When gaseous SnMe(NH2)3 (name: triamido(methyl)tin) is calculated with binary-encounter-Bethe (BEB) theory on Hartree-Fock orbitals with an ωB97M-V threshold (remark: not checked against measurements), the total electron ionization cross section at 10 eV is 0.149 Å², the total electron ionization cross section at 12 eV is 0.680 Å², the total electron ionization cross section at 15 eV is 2.08 Å², the total electron ionization cross section at 20 eV is 5.16 Å², the total electron ionization cross section at 30 eV is 9.66 Å² and the total electron ionization cross section at 50 eV is 13.4 Å².